Computed values

* monoclinic ZrO2 (space group P21/c), Ba on Zr's site: DD-RSH-CAM distance from the Ba atom to its nearest neighbour, O (charge +2) 2.38 Å, displacement of the Ba atom from the lattice site (charge +2) 0.78 Å, distance from the Ba atom to its nearest neighbour, O (charge +1) 2.38 Å, displacement of the Ba atom from the lattice site (charge +1) 0.51 Å, distance from the Ba atom to its nearest neighbour, O (charge 0) 2.35 Å, displacement of the Ba atom from the lattice site (charge 0) 0.32 Å
* hexagonal niobium disilicide (space group P6222, no. 180), random distribution of silicon vacancies, 3.2 per 100 lattice sites, or 5% of the Si sites: r2SCAN on PBEsol geometries rough share of the projected density of states at the Fermi level (on Nb) 85 %, rough share of the projected density of states at the Fermi level (on Si) 15 %
* InGaZnO4 (amorphous, low density, 4.75 g/cm³), H atom (neighbours In at 2.03 Å (which has 5 O), In at 2.07 Å (5 O), In at 2.35 Å (4 O); nearest O at 2.64 and 2.70 Å) at an O vacancy holding one H (charge +1; as H on metal; the missing O was bonded to 3 In; nearest metals In at 2.0 Å, In at 2.2 Å, In at 2.3 Å, Ga at 3.2 Å and Zn at 3.6 Å): LAK on r2SCAN geometries (remark: such values missed their lab check, which had only other elements; a learned potential made the glass) quadrupole coupling C_Q of ²H 0.030 MHz, field-gradient asymmetry η 0.45
* gas-phase abstraction Ru(dmbd)(CO)3 + H → Ru(CH3C(CH2)C(CH2)CH2)(CO)3 + H2, dmbd: 2,3-dimethylbutadiene: PBE0-D3(BJ)//ωB97X-D3(BJ) (remark: the same calculation in ωB97M-V missed its lab check on activation energies) activation enthalpy at 298 K (from separated reactants, doublet path) 19.3 kJ/mol
* P on the Mo site at the (112)[1-10] symmetric tilt grain boundary in C11b MoSi2, one solute atom per 0.82 nm²: DFT-r2SCAN (remark: not checked against measurements; the solute relaxes over 1 Å off that site) segregation energy from a substitutional site in bulk MoSi2 (negative if bound) (most stable site) -2.63 eV
* hexagonal close-packed rhenium: r2SCAN with spin–orbit coupling (remark: not checked against measurements; the lattice has imaginary phonons at 295 K in one or more functionals) ballistic conductance per area (across the (0001) plane) 1.04 ×10¹⁵ S/m², ballistic conductance per area (across the (10-10) plane) 0.917 ×10¹⁵ S/m², ballistic conductance per area (across the (11-20) plane) 0.916 ×10¹⁵ S/m², ballistic conductance per area (across the (10-11) plane) 0.938 ×10¹⁵ S/m², ballistic conductance per area (mean over all planes) 0.947 ×10¹⁵ S/m²
* Sr-substituted rocksalt MgO (4 Sr_Mg per 16-f.u. cell), one quasi-random cell, stress-free, space group Cm, pseudocubic axes a ≤ b ≤ c, single domain at 0 K and fixed strain: DFT-PBEsol (remark: the same calculation in r2SCAN+rVV10 missed its lab check; a very soft mode makes the permittivity uncertain along one axis; the cell is polar, so this may be a frozen ferroelectric's response; its symmetry isn't settled; r2SCAN+rVV10 misses the rise in permittivity seen in real (Be,Mg)O films) mean static permittivity 123, static permittivity along a 162, static permittivity along b 162, static permittivity along c 43.5
* (0001) surface of β-Si3N4 bearing 6.0 NH2 and 6.0 NH per square nanometer, band of the bend of NH bonded to two Si (2 modes per cell) at the reacting site before the step Mo(CO)6 → Mo(CO)5* + CO, 1.5 nm² cell: r2SCAN+rVV10 (remark: such values missed their lab check in r2SCAN+rVV10) harmonic wavenumber of the band's lowest mode 1207 cm-1, harmonic wavenumber of the band's highest mode 1221 cm-1, harmonic wavenumber (as seen by a field normal to the surface) 1221 cm-1, harmonic wavenumber (as seen by a field parallel to the surface) 1211 cm-1
* Zr(NMe2)4 adsorbed on Ru(0001), with a quarter layer of O in hcp hollows (2×2), coverage 0.99 per nm², intact: rev-vdW-DF2 shortest bond from adsorbate Zr to surface Ru 2.84 Å
* single molybdenum adatom at the B-type step edge, with its triangular microfacet, on platinum (111): transition-state theory on PBEsol (remark: the same calculation in r2SCAN+rVV10 missed its lab check on barriers; the adatom is metastable, as it's lower once it enters or rearranges the surface) rate per path of hopping on the terrace (25 °C) 5.6e+06 s⁻¹, rate per path of hopping on the terrace (100 °C) 8.8e+07 s⁻¹, rate per path of hopping on the terrace (250 °C) 2e+09 s⁻¹, rate per path of hopping on the terrace (400 °C) 1.2e+10 s⁻¹
* Al2Ti (space group Cmmm), Ti vacancy, with the a axis shorter than b: RPBE (remark: the same calculation in r2SCAN missed its lab check on diffusion in compounds; uses lower magnetic states in which it wasn't relaxed) effective formation energy (stoichiometric crystal at 300 °C) 1.26 eV
* monoclinic hafnium(IV) oxide (space group P21/c, no. 14), fluorine-for-oxygen substitution adjacent to a carbon-for-oxygen substitution, in its lowest form at each charge: DD-r2SCAN (remark: the supercell may bias an open shell's anisotropy; not checked against measurements) lowest principal value of the elastic dipole (positive if it expands the crystal) (charge +2, Fermi level at the valence band top) -2.0 eV, middle principal value of the elastic dipole (positive if it expands the crystal) (charge +2, Fermi level at the valence band top) 6.7 eV, highest principal value of the elastic dipole (positive if it expands the crystal) (charge +2, Fermi level at the valence band top) 8.9 eV
* wz-GaN with a cation-site Nd concentration of 8.33%, stress-free, one quasi-random Ga44Nd4N48 cell, single domain: DFT-r2SCAN (remark: not checked against measurements) elastic constant C11 310 GPa, elastic constant C12 129 GPa, elastic constant C13 103 GPa, elastic constant C33 333 GPa, elastic constant C44 83 GPa
* interstitial H in amorphous In-Ga-Zn oxide (In:Ga:Zn = 2:1:1), mean over sites: DD-PBE0 (remark: a learned potential made the glass; not checked against measurements; only 8 of 32 sites gave a value; in r2SCAN it would probably ionise first at some sites; a larger cell would probably lower r2SCAN's barrier at most sites) lowest single-hop barrier (charge -1, from H on metal to a hydroxyl) 1.18 eV
* clean TiN(100) surface, reaction [CH3S]* + MoCl5 → Cl* + [CH3S]MoCl4* at a full inhibitor layer of methanethiol (bound by MeSH → CH3S* + ½ H2; 6.2 per nm²), less one molecule per cell,, 1.78 nm² cell: rev-vdW-DF2//r2SCAN+rVV10 (remark: not checked against measurements; in the adsorbed product the ligand only bridges to the surface) reaction energy (from the separated reactants to the adsorbed products) -1.79 eV
* HfRuSb (space group F-43m), r2SCAN structure: DFT-HSE06 ballistic conductance per area (across the (001) plane) 0.713 ×10¹⁵ S/m², ballistic conductance per area (across the (110) plane) 0.694 ×10¹⁵ S/m², ballistic conductance per area (across the (111) plane) 0.684 ×10¹⁵ S/m²
* host O atom near the interface of a-HfO2 on a-In2O3, 2.6 Å into the amorphous In2O3 from interface 2, total charge +1, reaction: O-H → H on another O, sought towards the channel's middle: DFT-r2SCAN (remark: one path at one site in one model; the end differs between HSE06 and r2SCAN; only H's modes are counted; not checked against measurements) zero-point correction to the forward barrier (with hydrogen) -0.140 eV, zero-point correction to the forward barrier (with deuterium) -0.099 eV, zero-point correction to the reverse barrier (with hydrogen) -0.142 eV, zero-point correction to the reverse barrier (with deuterium) -0.100 eV, zero-point correction to the reaction energy (with hydrogen) 0.002 eV, zero-point correction to the reaction energy (with deuterium) 0.001 eV
* the (21-33) twin boundary in hcp Zr: DFT-r2SCAN (remark: r2SCAN puts another bulk phase lower; may depend on the cell's size) radius of the largest interstitial hole, to the nearest nucleus 2.40 Å
* interstitial molecular O2 in amorphous In-Ga-Zn-O with In:Ga:Zn of 1:1:2, at a site beside a void where it rests at charge 0 as a triplet O2 molecule, with O bonded to no metal, and O bonded to no metal, Fermi level at the conduction band minimum, against O2 gas: DD-PBE0 (remark: a learned potential made the glass; not checked against measurements, and a related check on crystals missed; without dispersion; one site in one model) formation energy (charge 0) 1.32 eV, formation energy (charge -1) 0.53 eV, formation energy (charge -2) -0.21 eV
* SiH3 on Si-terminated C54 TiSi2(111) with 17.6 preadsorbed Si atoms per nm², 1.36 nm² cell: rev-vdW-DF2 (remark: this method missed its lab check on clean surfaces; the surface itself rearranges; the layer rearranges into a lower form than its reference; the layer has a lower arrangement that the search missed; the search may have missed a lower arrangement of the layer) formation energy (against SiH4(g) and H2(g)) -1.02 eV, change in adsorption energy from the clean surface (positive if weaker) -0.62 eV
* wurtzite GaN with Ca on 8.33% of the cation sites and Ge on 8.33% of the cation sites, stress-free, one quasi-random Ga40Ca4Ge4N48 cell: HSE06 on r2SCAN+rVV10 geometries (remark: this method missed its lab check) calculated band gap (counting any defect levels) 2.69 eV
* gas-phase reaction SiH3Me + HF → SiH2MeF + H2: PBE0-D3(BJ) magnitude of the transition state's imaginary frequency 1091 cm-1, F-H distance in the transition state (breaking bond) 1.218 Å, Si-H distance in the transition state (breaking bond) 1.708 Å, H-H distance in the transition state (forming bond) 0.959 Å, Si-F distance in the transition state (forming bond) 1.973 Å
* reactant complex of the gas-phase oxidative addition Rh(Me-amd)(CO) + NH3 → RhH(Me-amd)(NH2)(CO), singlet; Me-amd: N,N'-dimethylacetamidinate: r2SCAN-D4//ωB97X-D3(BJ) (remark: not checked against measurements) enthalpy at 298 K relative to the separated reactants -140.9 kJ/mol
* hydrolysis of the Si–Ge bond in the SiGe cluster model SiH(OH)2-GeH3 by H2O in aqueous solution, 3 further explicit waters, in pure water, associative path: ωB97M-V/C-PCM//B3LYP-D4 (remark: this method missed its lab check; a lower path may exist; ωB97M-V's barriers for Ge and SiGe are far above those from measured etch rates) Gibbs energy barrier at 25 °C (largest rise from the reactants or any minimum reached first) 79.4 kJ/mol, log10 of the Eyring rate per bond in s⁻¹ (25 °C, in pure water) -1.1